r²SCAN+rVV10 run on rhombohedral Cu3TaTe3S (space group R3m) finished: static dielectric constant = 8.5
r²SCANh run on forsterite (Mg2SiO4) (space group Pnma) finished: static dielectric constant = 6.8 [lab value: static permittivity 6.3 (forsterite, commercial microwave dielectric ceramic)]